Computed values

## monoclinic Cd2CuInS4 (space group Cm)
r²SCAN results
onset of strong absorption (10 per μm): 2.460 eV
reflectance at 589 nm: 21.20 %
refractive index at 589 nm: 2.673
extinction coefficient at 589 nm: 0.278
refractive index at 193 nm: 2.241
extinction coefficient at 193 nm: 1.450

## rhombohedral As6Ga7N (space group R3m)
r²SCAN results
density: 5.340 g/cm³
mean distance to the nearest neighbour: 2.344 Å
lattice constant a: 3.915 Å
lattice constant c: 66.88 Å
mean distance from the Ga site to its first shell of neighbours: 2.393 Å

## rhombohedral P3Sb (space group R3)
r²SCAN results
onset of strong absorption (10 per μm): 1.277 eV
reflectance at 589 nm: 54.87 %
refractive index at 589 nm: 5.061
extinction coefficient at 589 nm: 2.850
refractive index at 193 nm: 1.446
extinction coefficient at 193 nm: 2.567

## tetragonal CoNi5Pt2 (space group I4/mmm)
MS0 results
net moment: 0.78 μB/atom

## orthorhombic InLiZr4 (space group Cmmm)
HSE results
volume: 22.3 Å³/atom

## orthorhombic MnO8Sn2Ta (space group Immm)
GGA-PBEsol results
energy relative to the Cmmm order: 11.70 meV/atom
Poisson's ratio (Hill average): 0.346
longitudinal speed of sound in a polycrystal: 6.183 km/s
transverse speed of sound in a polycrystal: 3.003 km/s
elastic Debye temperature: 443.5 K

## rhombohedral SeZn (space group R3m)
MS2 results
theoretical band gap: 1.73 eV
experimental value: SeZn (phase not stated): band gap 2.7 eV (300 K, direct; zincblende and wurtzite not distinguished)

## orthorhombic Ca3CdS4 (space group Pmmm)
GGA-PBEsol results
onset of strong absorption (10 per μm): 3.180 eV
reflectance at 589 nm: 22.52 %
refractive index at 589 nm: 2.806
extinction coefficient at 589 nm: 0.003
refractive index at 193 nm: 2.034
extinction coefficient at 193 nm: 1.906

## tetragonal AgIn2PSe2 (space group I-4m2)
vdW-DF-cx results
volume: 27.6 Å³/atom

## cubic SiTi3 (space group Fm-3m)
optB86b-vdW results
bulk modulus: 137 GPa

## rhombohedral Al3Ru3Ti2 (space group R-3m)
r²SCAN results
energy of formation: -0.44 eV/atom

## rhombohedral Pb4SrTe5 (space group R-3m), (0001) in-plane biaxial strain of +1.6%
PET-OMat-S (machine-learned potential) results
energy relative to the unstrained cell: 2.546 meV/atom
mean in-plane stress, positive in tension: 0.692 GPa

## CoO2Pd delafossite, +1.5% shear deformation between [1-100] and [0001]
optB86b-vdW results
density of states within about 0.2 eV of the Fermi level: 0.167 states/eV per atom
mean Fermi velocity: 5.119 10⁵ m/s

## Sn3ZnTe4 (space group R-3m)
GGA-PBEsol results
volume: 28.8 Å³/atom

## orthorhombic Ag3PSe4 (space group Pmn21)
PET-MAD-S 1.6 (machine-learned potential) results
bulk modulus: 41 GPa

## monoclinic CSi7 (space group Pm), (100) in-plane biaxial strain of +3%
GFN1-xTB (tight binding) results
density of states within about 0.2 eV of the Fermi level: 0.030 states/eV per atom
energy relative to the unstrained cell: 17.96 meV/atom
mean in-plane stress, positive in tension: 4.806 GPa

## tetragonal Ag4In3 (space group I4/mmm)
r2SCAN+rVV10 results
remark: doubtful: it includes the strain energy of another functional's geometry
energy of formation: -0.02 eV/atom

## triclinic As2S7 (space group P-1)
PET-OMAD-S+D3(BJ) (machine-learned potential) results
remark: without LO-TO splitting
top optical phonon: 457 cm-1

## cubic Hf3Ru (space group Pm-3n)
DFT-LDA results
energy of formation: -0.16 eV/atom

## Ti2GaC (space group R3m), -2% uniaxial strain along [1-100]
GAM results
density of states within about 0.2 eV of the Fermi level: 0.338 states/eV per atom
mean Fermi velocity: 4.334 10⁵ m/s

## monoclinic InNi3Sn3 (space group Cm)
AM05 results
theoretical band gap: 0.00 eV

## Nb3Fe2Cu (space group P4/mmm), on the lattice of Hf3Fe2Cu
DFT-LDA results
density of states within about 0.2 eV of the Fermi level: 1.150 states/eV per atom
spin polarisation near the Fermi level: 33.53 %
largest spin moment on one atom: 1.060 μB

## monoclinic C2F6Se (space group P21/m), 3 GPa
r2SCAN0 results
theoretical band gap: 5.37 eV

## rhombohedral EuHO (space group R-3m)
GGA-PBEsol results
net moment: 2.00 μB/atom

## monoclinic Cu2NiO2 (space group C2/c), parallel spin alignment
r2SCANh results
largest spin moment on one atom: 1.615 μB

## trigonal AgCu5Ru2 (space group P3m1), -1.5% uniaxial strain parallel to [0001]
MS-B86bl results
volume: 12.8 Å³/atom

## orthorhombic Au4Cu3Pt (space group Pmmm)
PET-OMat-S (machine-learned potential) results
bulk modulus: 147 GPa

## tetragonal Co3NPt (space group P-4m2)
GGA-PBEsol results
remark: not the ground state
energy of formation: -0.02 eV/atom

## tetragonal AuCa2MgN (space group P4/mmm)
GGA-PBEsol results
lowest optical phonon at the zone centre (negative if imaginary): 57.43 cm⁻¹

## cubic Ni6PdPt (space group Fm-3m)
GGA-PBEsol results
volume: 11.6 Å³/atom

## tetragonal CdGa2O4 (space group P-42m)
rSCAN results
remark: doubtful
hole mass (harmonic mean over directions): 0.850 m_e

## GaN (space group R3m), on the lattice of AlN
r²SCAN results
hole mass (harmonic mean over directions): 0.478 m_e
experimental value: unstrained GaN (wurtzite, P63mc): hole mass 0.8 m_e